DFT results

## trigonal Ni2In3(10-10)/hexagonal GaN(10-10)
r2SCAN+rVV10 results
remark: this method failed a lab check: work of separation
work of interfacial separation: 1.83 J m-2

## Fm-3m NaBr(110) on Fddd Sc2Te3(001), fit 2
r2SCAN+rVV10 results
work of interfacial separation: 0.321 J m-2
shortest distance across the interface: 2.65 angstrom
interface dipole Δ: -1.04 eV

## cubic VN(100)/hexagonal V2AlC(0001)
r2SCAN+rVV10 results
work of interfacial separation: 4.04 J m-2
shortest distance across the interface: 1.99 angstrom
contact potential difference Φ(film) − Φ(substrate): -1.17 eV

## fcc Pt(110)/hexagonal Cd(10-10), coincidence cell 2
r2SCAN+rVV10 results
work of interfacial separation: 3.44 J m-2
shortest distance across the interface: 2.69 angstrom
contact potential difference Φ(film) − Φ(substrate): 1.38 eV

## hexagonal Ti5Si3(0001)/hexagonal LiO(10-10)
r2SCAN+rVV10 results
remark: this method failed a lab check: work of separation
work of interfacial separation: 6.20 J m-2

## zinc-blende ZnTe(110)/rock-salt LiI(110), coincidence cell 2
r2SCAN+rVV10 results
work of interfacial separation: 0.535 J m-2
shortest distance across the interface: 2.77 angstrom
interface dipole Δ: 0.461 eV

## I4/mcm TiSb2(101) on Fm-3m NaI(100)
r2SCAN+rVV10 results
remark: this method failed a lab check: work of separation
work of interfacial separation: 0.423 J m-2

## P63mc ZnO(10-10) on P2/c InTaO4(010)
r2SCAN+rVV10 results
work of interfacial separation: 1.87 J m-2
shortest distance across the interface: 1.98 angstrom
interface dipole Δ: 0.321 eV

## cubic CdS(110)/orthorhombic Si2CN4(100)
r2SCAN+rVV10 results
work of interfacial separation: 0.645 J m-2
shortest distance across the interface: 2.15 angstrom
interface dipole Δ: -0.278 eV

## Pnma SnS(100) on Pnma GeSe(100)
r2SCAN+rVV10 results
work of interfacial separation: 0.528 J m-2
shortest distance across the interface: 3.47 angstrom
interface dipole Δ: -0.0435 eV

## rhombohedral NiS(10-11)/β-Ta2N(11-2-1)
r2SCAN+rVV10 results
work of interfacial separation: 3.14 J m-2
shortest distance across the interface: 2.39 angstrom
contact potential difference Φ(film) − Φ(substrate): 1.32 eV

## F-43m CdS(111)A on R-3m Bi2Te2S(0001)
r2SCAN+rVV10 results
work of interfacial separation: 0.357 J m-2
shortest distance across the interface: 3.17 angstrom
interface dipole Δ: 0.562 eV

## P-31c Ti3O(10-10) on R-3 MgPdF6(01-12)
r2SCAN+rVV10 results
remark: this method failed a lab check: work of separation
work of interfacial separation: 8.49 J m-2

## P42/mnm MgSb2O6(100) on P42/mnm SnO2(100)
r2SCAN+rVV10 results
work of interfacial separation: 3.30 J m-2
shortest distance across the interface: 2.00 angstrom
interface dipole Δ: 0.00157 eV

## I4/mmm In(001) on Pmc21 AlGaN2(100) [wurtzite (11-20)], fit 2
r2SCAN+rVV10 results
remark: this method failed a lab check: work of separation
work of interfacial separation: 1.25 J m-2

## scheelite CaWO4(001)/hexagonal CdSe(11-20)
r2SCAN+rVV10 results
work of interfacial separation: 0.519 J m-2
shortest distance across the interface: 2.39 angstrom
interface dipole Δ: -0.366 eV